Calculated properties

Calculations on the Σ33 (118)[1-10] symmetric tilt grain boundary in bcc Ta with PBEsol + Landauer transport (remark: the same calculation in r2SCAN missed its lab check) yield an area-normalized resistance of 0.604 fΩ m², an average reflection probability R of 52.3 % and a Landauer conductance per unit cross-sectional area of 0.8658 ×10¹⁵ S/m².
With r2SCAN, we obtain for a Zn atom (bonded to 4 O; 2.52 Å from the defect) at interstitial H (charge -1; as a hydroxyl; nearest metals Zn at 2.4 Å, Zn at 2.5 Å, In at 2.6 Å, Zn at 2.7 Å and In at 2.9 Å) in amorphous indium zinc oxide with an atomic In:Zn ratio of 1:5 (remark: such values missed their lab check; a learned potential made the glass; it may ionize in a larger cell; metals trap two of the electrons, and in HSE06 such forms are almost never as stable as charge +1) a ⁶⁷Zn C_Q of 23.0 MHz and an EFG asymmetry parameter η of 0.27.
With r2SCAN+rVV10, we obtain for hexafluoroacetylacetone (enol) adsorbed on bare monoclinic WO3(001) (coverage 0.92 per nm², intact) (remark: not checked against measurements) a ΔE_ads (negative means binding) of -1.06 eV.
Calculations on the ligand-exchange pathway from TaF5 + Al(CH3)2Cl to TaClF4 + Al(CH3)2F in the gas phase with collision-limit rate theory on PW6B95-D3(BJ)//ωB97X-D3(BJ) (remark: not checked against measurements; no saddle was found, and the real rate may be far lower; the pair may be trapped as a complex) yield an upper-bound log₁₀[k_∞(100 °C)/(cm³ molec⁻¹ s⁻¹)] of -9.9, an upper-bound log₁₀[k_∞(200 °C)/(cm³ molec⁻¹ s⁻¹)] of -9.8, an upper-bound log₁₀[k_∞(300 °C)/(cm³ molec⁻¹ s⁻¹)] of -9.7 and an upper-bound log₁₀[k_∞(400 °C)/(cm³ molec⁻¹ s⁻¹)] of -9.7.
With r2SCAN+rVV10, we obtain for a surface O atom (bonded to Si, and to Si of the adsorbate; 0.4 Å below the adsorbate-free surface's top heavy atom) beside the adsorbed product of the step O-Si(nPr)(OMe)2* + H2O → O-Si(nPr)(OH)(OMe)* + MeOH (earlier: Si(nPr)(OMe)3 binds at O-H and loses OMe as MeOH) on α-cristobalite SiO2(101) with 4.9 single silanols per nm² (coverage 0.61 per nm²) (remark: the product may have lower forms) an O-Si bond distance of 1.61 Å and an O–Si(ads) bond length of 1.63 Å.
With r2SCAN ΔSCF on r2SCAN+rVV10 geometries, we obtain for an Al atom (bonded to O and 2 C, and to O of the surface) of intact adsorbed AlMe2(OiPr) on clean surface of InGaZnO4 in the amorphous phase (adsorbate coverage of 0.86 per nm²) (remark: its lab check passed, but had no case like this; one small patch, and a learned potential made the glass; its calibration, in a metal, may not carry over) a binding energy E_b of the aluminum 2p3/2 level with respect to the vacuum level of the surface without adsorbates (calibrated to one measured line) of 78.57 eV.
With RPBE on r2SCAN+rVV10 geometries, we obtain for one silver atom on an unsupported 1H-MoS2 monolayer with a pair of sulfur vacancies stacked directly above one another in the two faces (remark: not checked against measurements) a penetration barrier through the sheet from the landing site of 4.63 eV.
Calculations on C at the Σ3 (111)[1-10] symmetric tilt grain boundary in bcc Mo (interstitial, 1.45 solute atoms per nm²) with r2SCAN yield a d_min(C-Mo) of 2.13 Å, a Bader partial charge on the C solute of -1.50 e and an increase in normal expansion over the pure, solute-free grain boundary of 0.08 Å.
Calculations on an Al atom (bonded to C and 2 Cl, and to O of the surface) of intact adsorbed AlMeCl2 on amorphous Al2O3 surface at a coverage of 7.2 OH per nm² (adsorbate coverage of 0.90 per nm²) with r2SCAN on r2SCAN+rVV10 geometries (remark: one small patch, and a learned potential made the glass; the surface is metastable, as it has a lower form) yield a ground-state Bader charge of Al of 2.37 e, a Bader charge on Al in the core-hole state, including the charge of the hole of 2.54 e and an adsorbate Bader electron gain in the core-hole state (overstates charge transfer) of 0.17.
With r2SCAN, we obtain for interstitial H complexed with Si on the Zr site in monoclinic ZrO2 (charge -1, C1 symmetry, local vibrational mode: the 6th highest of 6, mainly a stretch of O-Si) (remark: may lie within the host's longitudinal optical band) a fraction of the mode's kinetic energy on one O atom 1.66 Å from the defect Si atom of 0.51, a mode kinetic energy fraction on the defect Si of 0.30, a mode kinetic energy fraction on the defect H of 0.05 and a fraction of the mode's kinetic energy on one O atom 1.64 Å from the defect Si atom of 0.03.
Calculations on the decomposition of surface-bound COH to surface-bound CO and hydrogen adatom on Co(0001) with rev-vdW-DF2 (remark: this method missed its lab check) yield an activation energy (E_a) relative to the adsorbed reactant state of 0.99 eV.
With r2SCAN, we obtain for GaN (P63mc) with S on 2.08% of the N sites (9.2×10²⁰ cm⁻³) (periodic array of neutral dopants, at the undoped r2SCAN lattice) (remark: not checked against measurements) a SOC-induced change in E_F − E_CBM (undoped host, rigid-band approximation, same electron concentration) of 0.000 eV.
With rev-vdW-DF2, we obtain for the reaction 7/2 RhSi(s) + [RhCl(PF3)2]2(g) → 7/3 Rh2P(s) + 5/6 RhP2(s) + 1/2 SiCl4(g) + 3 SiF4(g) (remark: this method missed its lab check, putting depositions too far uphill) an electronic reaction energy ΔE_r of -10.63 eV, a Gibbs reaction energy at 200 °C, all gases at 1 bar each of -12.28 eV, a Gibbs reaction energy at 300 °C, all gases at 1 bar each of -12.59 eV and a Gibbs reaction energy at 400 °C, all gases at 1 bar each of -12.88 eV.
Calculations on Ge–H bond oxidation in GeH3-H by aqueous H2O2 (3 additional explicit water molecules, 1 M etchant, single-step oxidation) with ωB97M-V/C-PCM//B3LYP-D4 (remark: this method missed its lab check; B3LYP-D4 and ωB97M-V disagree, so the saddle may be misplaced; probably too high, as this functional overestimates saddles with a long O-O bond; ωB97M-V's barriers for Ge and SiGe are far above those from measured etch rates) yield a ΔG‡(25 °C, largest rise from reactants or any earlier minimum) of 176.2 kJ/mol and a log10 of the per-bond transition state theory rate in s⁻¹ at 25 °C in 1 M etchant of -18.1.
Calculations on cubic Laves phase MgCu2 (single-crystalline, (110) top surface, I ∥ [1-10], specularity parameter p = 0 at all surfaces) with r2SCAN + a Boltzmann size-effect model (remark: not checked against measurements; its bulk resistivity comes from a calculation that missed its lab check) yield a 295 K resistivity of a 5 nm-thick film of 11.8 μΩ cm, a 295 K resistivity of a 10 nm-thick film of 8.31 μΩ cm and a 295 K resistivity of a 20 nm-thick film of 6.40 μΩ cm.
Calculations on carbon replacing one host atom in the outermost plane of the palladium (100) surface (relaxed C position: off-site) with BEEF-vdW on rescaled rev-vdW-DF2 geometries (remark: the same calculation in rev-vdW-DF2 missed its lab check on pure metals) yield a reaction energy for C substitution on the Pd site, consuming CH4(g) and producing 2 H2(g) and Pd(s) of 1.92 eV and a segregation energy relative to the equivalent site 3.9 Å below the surface (negative if this site is favored) of -0.54 eV.
With ωB97X-D3(BJ), we obtain for gaseous BrCl⁺ (doublet, cation of: bromine monochloride) a ZPVE of 0.034 eV and a harm. freq. of 551 cm^-1.
Calculations on a Hf atom (bonded to 6 O at 1.95 to 2.48 Å; 0.8 Å into the amorphous SiO2 from the SiO2/Hf0.5Zr0.5O2 interface nearest the channel's lower face) in a stack of Hf0.5Zr0.5O2-on-SiO2 dielectric stack on the (001) surface of silicon with PBEsol ΔSCF on HSE06 geometries (remark: atoms' shifts narrowly missed their lab check; one small model of the interface; a final state kept from drawing electrons into an empty level; the frozen core made Hf's shifts 21% too large in test molecules; includes this model's interface dipole) yield a Hf 4f binding energy shift relative to the average inside the amorphous Hf0.5Zr0.5O2 of 0.56 eV, an initial-state Hf 4f CLS (vs. a-Hf0.5Zr0.5O2 interior average) of 0.30 eV and a core-hole screening contribution to the Hf 4f shift with respect to the average line in the interior of the amorphous Hf0.5Zr0.5O2 of 0.26 eV.
Calculations on an O atom (bonded to 2 In and 2 Zn; 3.43 Å from the defect) at an O vacancy (charge 0; the missing O was bonded to 2 Ga and 1 Zn; nearest metals Zn at 1.5 Å, Ga at 1.6 Å, Ga at 2.3 Å, Ga at 2.5 Å and Ga at 3.4 Å) in amorphous In-Ga-Zn oxide (In:Ga:Zn = 2:1:1) with r2SCAN (remark: not checked against measurements; a learned potential made the glass; with the core hole its sign may differ) yield an O 1s BE shift (initial state only) vs. mean O BE of the defect-free film of 0.10 eV and an O 1s BE shift (initial state only, same atom, defective minus pristine) of -0.12 eV.
With r2SCAN+rVV10, we obtain for the rutile modification of TiO2 ((101) film strained 50% of the way to the lattice of RuO2, space group P21/c, the ideal rutile cell's axes) (remark: this method missed its lab check; r2SCAN+rVV10 missed a lab check of how strain shifts anatase's soft mode; undoped rutile TiO2 comes out much too soft) an a-axis soft-mode frequency of 113 cm^-1, a wavenumber of the soft transverse optical phonon polarised along b of 131 cm^-1, a polar soft-mode frequency ω_SM along c of 113 cm^-1, a fraction of the a-axis ionic permittivity due to the soft mode of 0.65, a Δε_soft/ε_ion along b of 0.96 and a soft-mode dielectric strength normalised to the sum over all polar phonons (E ∥ c) of 0.46.
With HSE06-D3(BJ)//r2SCAN+rVV10, we obtain for a full inhibitor layer of ethanol (bound by EtOH + OH* → C2H5O* + H2O) on a-HfO2 with a surface OH coverage of 6.7 per nm² (supercell area 1.19 nm², surface density 5.9 molecules per nm²) (remark: r2SCAN+rVV10 missed its lab check on layers' densities and losses; one patch of a glass that a learned potential made) a total reaction energy of the layer divided by its number of molecules of -0.15 eV and a ΔE for re-adding the most weakly bound molecule to the layer of 0.02 eV.
Calculations on P substituting for Al at the metastable form of the coincidence interface of RuAl(110) with O-terminated α-quartz SiO2(0001) (Γ = 1/1.26 atoms/nm², 10:6 interface supercell, twisted by 0°, SiO2 lattice strained 1.1% and -1%) with PBEsol (remark: the same calculation in r2SCAN missed its lab check; an idealized interface, with no sites tried inside the SiO2; the partner has distorted; the clean interface may be only metastable; the interface was relaxed in a higher electronic state; the conductor would break within itself first; the fracture surfaces are metastable; the bare oxygen-rich face may have a lower form) yield a solute-induced change in the work of separation per solute atom in the Rice-Wang model, solute on the RuAl side after fracture (negative = embrittling) of -0.06 eV.
Calculations on the N-terminated rock-salt TiN(111) / CsCl-type RuAl(110) junction (written bottom/top, 10:6 surface unit cells matched, mismatch strain up to 1.2%, each crystal twisted by 19° from the previous one (close-packed rows)) with RPBE (remark: the same calculation in r2SCAN missed its lab check; an idealized interface) yield a work of adhesion W_ad of the TiN (lower)/RuAl (upper) interface of 2.00 J/m^2.
With HSE06 on r2SCAN+rVV10 geometries, we obtain for tetragonal (P42/nmc) HfO2 with Ce on 6.25% of the cation sites (clamped to the polar phase's (001) plane at +2% biaxial strain, in its own lowest orientation, one quasi-random Hf30Ce2O64 cell) (remark: not checked against measurements; the tetragonal cell is distorted, and is tetragonal only on average) an energy of the highest filled state with respect to the polar Pca2_1 film's, with the anions as the alignment reference of -0.08 eV and a conduction-band-minimum shift from the polar Pca21 film's value, anion-aligned of 0.22 eV.
With r2SCAN+rVV10, we obtain for the reaction O-H* + O-ZnEt* → (O)2Zn* + C2H6 (later ligand exchange; following O-H* + ZnEt2 → O-ZnEt* + C2H6; the grafted Zn is bonded to one O and one OH of the surface) on hydroxylated wurtzite ZnO(0001) surface with a bridging OH density of 5.6 nm⁻² (surface supercell of 1.08 nm²) (remark: the polar slab has an unscreened field) a transition-state interatomic distance of the H–C bond made in the reaction of 1.31 Å, a transition-state interatomic distance of the Zn–O bond made in the reaction of 2.50 Å, a TS bond length of the O–H bond that is cleaved of 1.37 Å, a TS bond length of the Zn–C bond that is cleaved of 2.19 Å and a lower limit of the transition-state imaginary frequency of 1038 cm^-1.
Calculations on a missing Hf atom in zircon-type HfSiO4 (charge -1, spin 1/2, about C1 symmetry, nucleus: O with 1 Si at 1.63 Å and 2 Hf at 2.11 to 2.33 Å, 2.74 Å from the atom with the most spin) with r2SCAN on HSE06 geometries (remark: this charge is never the stable one) yield an e²qQ/h for ¹⁷O of 2.68 MHz and a Voronoi spin population of the atom of 0.041 electrons.
Calculations on Be-Si co-doped wurtzite AlN with 12.5% Be and 12.5% Si on the cation sites (0 GPa, Al36Be6Si6N48 quasirandom supercell, single configuration) with r2SCAN+rVV10 yield a mean net Bader charge of Al of 2.50 e, a mean net Bader charge of Si of 3.16 e, a mean net Bader charge of Be of 1.73 e and a mean net Bader charge of N of -2.49 e.
Calculations on Hf replacing a host Nb atom at the 180° domain wall lying in the (11-20) plane of ferroelectric LiNbO3 (R3c) (Y wall, defect charged -1, at (0.5, 0.5, 0.5) of the rhombohedral cell of the unpolarized parent, 82 Å² of wall for each defect) with r2SCAN+rVV10 (remark: not checked against measurements; uncorrected for its images' field, which can attract the wall) yield a domain-wall step barrier through the defect, easier direction of 0.126 eV, an activation energy of the single wall step that crosses the defect, taken in the harder direction of 0.127 eV, an overall barrier to wall passage through the defect, lower-barrier direction of 0.329 eV and an overall migration barrier of the domain wall past the defect in the harder direction of 0.330 eV.
Calculations on the intrinsic stacking fault on (111) in C (Fd-3m) (with 2×10²⁰ free holes per cm³) with LDA on r2SCAN geometries (remark: not checked against measurements) yield a fault energy per unit area of 267 mJ/m².
Calculations on gaseous SiH(OSiH3) (name: hydrido(siloxo)silicon) with r2SCAN-D4//ωB97X-D3(BJ) (remark: not checked against measurements) yield a vertical IE of 8.74 eV, an ionization energy (adiabatic) of 8.14 eV, an EA (vertical) of 0.68 eV, an adiabatic electron affinity (AEA) of 0.95 eV and an anion vertical detachment energy of 1.16 eV.
Calculations on the fourth intermediate in the aqueous cleavage of the Si-N bond of SiF3-N(SiH3)2 (a cluster model of silicon nitride) by HCl (3 further explicit waters, etchant at 1 mol/L, its parts already together, associative path; at this point: adduct) with B3LYP-D4/C-PCM yield a length of the Si–N bond to the leaving group of 2.010 Å.
With HSE06 on r2SCAN geometries, we obtain for an O atom (bonded to 1 In and 3 Zn; 3.78 Å from the defect) at an O vacancy holding one H (charge -1; as H on metal; the missing O was bonded to 1 In and 3 Zn; nearest metals Zn at 1.5 Å, Zn at 1.8 Å, In at 2.0 Å, Zn at 2.5 Å and Zn at 3.1 Å) in amorphous indium zinc oxide with an atomic In:Zn ratio of 1:3 (remark: such values missed their lab check; a learned potential made the glass; it may ionize in a larger cell; metals trap two of the electrons, and in HSE06 such forms are almost never as stable as charge +1) a ¹⁷O QCC (C_Q) of 2.12 MHz.